Simulation summary

Within HSE06, a freestanding 2H-phase MoS₂ monolayer with one S atom replaced by C under 4% in-plane biaxial tension is found to have a most stable charge with Fermi level in mid gap of 0.00 e and an only stable charge of 0.00 e.